DFT results

a Si dangling bond (backed by two Si and one Ge) near the interface of SiO2 on Si0.75Ge0.25(110) strained to Si, 0.8 Å into the Si0.75Ge0.25 from interface 2, total charge 0, reaction: Si-H → bare Si + H in a nearby bond | r²SCAN + harmonic transition-state theory (remark: one path at one site in one model; more than one step, with one saddle converged; only H's modes are counted; no tunnelling; the same calculation in HSE06 missed its lab check) | kinetic isotope effect on the forward rate, hydrogen over deuterium (at 125 °C) 2.0 | kinetic isotope effect on the forward rate, hydrogen over deuterium (at 400 °C) 1.6
an O vacancy near the interface of HfO2 on Si(001), 2.7 Å into the amorphous HfO2 from interface 1, the upper (001) face of Si against HfO2, total charge +1, reaction: H in the O vacancy → the vacancy + H on a nearby anion | r²SCAN + harmonic transition-state theory (remark: one path at one site in one model; only H's modes are counted; no tunnelling; not checked against measurements) | kinetic isotope effect on the forward rate, hydrogen over deuterium (at 125 °C) 1.4 | kinetic isotope effect on the forward rate, hydrogen over deuterium (at 400 °C) 1.4 | kinetic isotope effect on the reverse rate, hydrogen over deuterium (at 125 °C) 3.9 | kinetic isotope effect on the reverse rate, hydrogen over deuterium (at 400 °C) 2.5
a regular Hf-O bond near the interface of HfO2 on GaN(0001), 1.4 Å into the amorphous HfO2 from interface 1, the Ga face, (0001), of GaN against HfO2, total charge 0, reaction: among the atoms of Hf-O + H2, a step that breaks H-H and forms O-H, Hf-H and Hf-H | r²SCAN + harmonic transition-state theory (remark: one path at one site in one model; a more direct path may be much lower; only H's modes are counted; no tunnelling; not checked against measurements) | kinetic isotope effect on the forward rate, hydrogen over deuterium (at 125 °C) 2.7 | kinetic isotope effect on the forward rate, hydrogen over deuterium (at 400 °C) 2.2 | kinetic isotope effect on the reverse rate, hydrogen over deuterium (at 125 °C) 2.9 | kinetic isotope effect on the reverse rate, hydrogen over deuterium (at 400 °C) 2.0
O vacancy near the interface of SiO₂ on Si-strained Si₀.₅Ge₀.₅(001), 0.9 Å into the Si0.5Ge0.5 from interface 1, total charge 0, reaction: Si-Si + HCl → Si-Cl + H-Si | r²SCAN + harmonic transition-state theory (remark: one path at one site in one model; only H's modes are counted; no tunnelling; not checked against measurements) | kinetic isotope effect on the forward rate, hydrogen over deuterium (at 125 °C) 3.1 | kinetic isotope effect on the forward rate, hydrogen over deuterium (at 400 °C) 2.1 | kinetic isotope effect on the reverse rate, hydrogen over deuterium (at 125 °C) 2.7 | kinetic isotope effect on the reverse rate, hydrogen over deuterium (at 400 °C) 1.9
In dangling bond (back-bonded to two P and one O) near the HfO₂/In-terminated InP(001) interface, 0.9 Å into the InP from interface 2, the lower cation-terminated (001) face of InP against HfO2, total charge 0, reaction: In-H → bare In + H in a nearby bond | r²SCAN + harmonic transition-state theory (remark: one path at one site in one model; the bonds that change differ from those named; only H's modes are counted; no tunnelling; not checked against measurements) | kinetic isotope effect on the forward rate, hydrogen over deuterium (at 125 °C) 1.6 | kinetic isotope effect on the forward rate, hydrogen over deuterium (at 400 °C) 1.5
near-interface oxygen vacancy at the Al₂O₃/In₀.₅Ga₀.₅As(001) interface with cation termination, 0.0 Å into the amorphous Al2O3 from interface 2, the lower cation-terminated (001) face of In0.5Ga0.5As against Al2O3, total charge +1, reaction: H in the O vacancy → the vacancy + H on a nearby anion | r²SCAN + harmonic transition-state theory (remark: one path at one site in one model; only H's modes are counted; no tunnelling; not checked against measurements) | kinetic isotope effect on the forward rate, hydrogen over deuterium (at 125 °C) 2.0 | kinetic isotope effect on the forward rate, hydrogen over deuterium (at 400 °C) 1.6
two-Al-backed O dangling-bond trap near the amorphous Al₂O₃/single-layer MoS₂ interface, 2.1 Å into the amorphous Al2O3 from interface 2, total charge 0, reaction: O-H → bare O + H on a nearby anion | r²SCAN+rVV10 + harmonic transition-state theory (remark: one path at one site in one model; only H's modes are counted; no tunnelling; not checked against measurements) | kinetic isotope effect on the forward rate, hydrogen over deuterium (at 125 °C) 3.7 | kinetic isotope effect on the forward rate, hydrogen over deuterium (at 400 °C) 2.4 | kinetic isotope effect on the reverse rate, hydrogen over deuterium (at 125 °C) 3.8 | kinetic isotope effect on the reverse rate, hydrogen over deuterium (at 400 °C) 2.4
V_O defect in the interface region of Al₂SiO₅ on GaN(0001), 1.1 Å into the amorphous Al2SiO5 from interface 2, the N face, (000-1), of GaN against Al2SiO5, total charge 0, reaction: among the atoms of the O vacancy + H2, a step that breaks Al-Si and H-H and forms Al-H, Al-H, Al-H, O-Si and Si-H | r²SCAN + harmonic transition-state theory (remark: one path at one site in one model; a more direct path may be much lower; only H's modes are counted, with one too many at the saddle; no tunnelling; not checked against measurements) | kinetic isotope effect on the forward rate, hydrogen over deuterium (at 125 °C) 1.0 | kinetic isotope effect on the forward rate, hydrogen over deuterium (at 400 °C) 1.2 | kinetic isotope effect on the reverse rate, hydrogen over deuterium (at 125 °C) 1.0 | kinetic isotope effect on the reverse rate, hydrogen over deuterium (at 400 °C) 0.9